Calculated properties

Formula, Symmetry, System, Theory, Remark, Result
2H delafossite AlCuO2, -, "point defect Pb(Al), 25% Pb doping", r²SCAN, -, calculated widest gap near the Fermi level 0.659 eV; calculated gap between filled and empty levels 0.000 eV
antiferroelectric ZrPbO3, -, "point defect Ga(Pb) (8-fold site), substitution level 1/8", HSE06, -, calculated widest gap near the Fermi level 1.760 eV; calculated gap between filled and empty levels 1.760 eV; net spin moment of the cell 1 μB; largest spin moment on one atom 0.186 μB
TiBaLi2O4, I-42m, "point defect Ti(Li)^{0}, 32-atom simulation cell", DD-r2SCANH, "doubtful: the run may have ended in a false, metastable or unconverged electronic or spin state", calculated widest gap near the Fermi level 4.050 eV; calculated gap between filled and empty levels 0.000 eV; largest spin moment on one atom 0.296 μB
Al2In4P5Sb, P1, "point defect Sb(i)^{0}, 48-atom simulation cell", HSE06, -, calculated widest gap near the Fermi level 0.707 eV; calculated gap between filled and empty levels 0.000 eV